Within r²SCAN-L, ZrAgZn (P-6m2) is found to have a DOS within ~0.2 eV of EF of 0.581 states/eV per atom and an average electron speed at the Fermi level of 3.987 10⁵ m/s.
Ta2NbWRu2 (Cmmm) (-1.5% uniaxial strain along [001]) was studied in GGA-PBEsol, where its DOS within ~0.2 eV of EF equals 0.720 states/eV per atom, its E(ε) − E(0) equals 2.669 meV per atom and its uniaxial tensile stress (negative in compression) equals -3.551 GPa.
Within r²SCAN, PdZn2 (Fm-3m) (using the PdAl2 cell parameters) is found to have a DOS within ~0.2 eV of EF of 0.296 states/eV per atom and an average electron speed at the Fermi level of 11.49 10⁵ m/s.
ZrTi2Se6 (P-3m1) (-1.2% axial strain in the [1-100] direction) was studied in HSE06+D3(BJ), where its DOS within ~0.2 eV of EF equals 0.084 states/eV per atom, its E(ε) − E(0) equals 1.176 meV per atom and its uniaxial tensile stress (negative in compression) equals -1.400 GPa.
Ta2SiGe3 (P3m1) was studied in HSE, where its DOS within ~0.2 eV of EF equals 0.548 states/eV per atom.
Within DFT-LDA, V6N (P-31m) (using the Mn6N cell parameters) is found to have a DOS within ~0.2 eV of EF of 1.252 states/eV per atom.
Within HISS, La2PtGa3 (Imm2) is found to have a DOS within ~0.2 eV of EF of 0.523 states/eV per atom.
Within HSE, GeSiCSn (P3m1) (at p = 5 GPa) is found to have a DOS within ~0.2 eV of EF of 0.013 states/eV per atom.
ordered PtS1.5Te0.5 (P3m1) was studied in DFT-LDA, where its DOS within ~0.2 eV of EF equals 0.224 states/eV per atom.
Within GGA-PBEsol, Ag2ZnGeTe4 (I-42m) is found to have a DOS within ~0.2 eV of EF of 0.131 states/eV per atom, a Hill shear modulus of 15.57 GPa, a Young's modulus E in the Hill approximation of 42.24 GPa, a C11 of 60.72 GPa, a C12 of 40.86 GPa and a C13 of 43.21 GPa.
SrAlGa4 (P6/mmm) was studied in HSE (remark: doubtful), where its DOS within ~0.2 eV of EF equals 0.334 states/eV per atom.
Y3Au2Ga (P4/mmm) (+1.5% uniaxial strain along [100], other dimensions held) was studied in rMS-RPBEl, where its DOS within ~0.2 eV of EF equals 0.553 states/eV per atom, its E(ε) − E(0) equals 1.845 meV per atom and its uniaxial tensile stress (negative in compression) equals 1.616 GPa.
Within LDA (VWN), ordered Sc2In0.5Al0.5 (P-6m2) (+3% shear deformation between [0001] and [1-100]) is found to have a DOS within ~0.2 eV of EF of 1.426 states/eV per atom.
Within WC, Hf3BN2 (Immm) (-0.75% biaxial strain in the (001) plane) is found to have a DOS within ~0.2 eV of EF of 0.238 states/eV per atom.
Within GGA-PBEsol, TiHfNiAu (P4mm) is found to have a DOS within ~0.2 eV of EF of 0.679 states/eV per atom, an average electron speed at the Fermi level of 3.228 10⁵ m/s, a Hill shear modulus of 68.95 GPa, a Young's modulus E in the Hill approximation of 180.2 GPa, a C11 of 209.5 GPa and a C12 of 126.5 GPa.
Within HSE, La2Ag2SiZn (P3m1) is found to have a DOS within ~0.2 eV of EF of 0.703 states/eV per atom.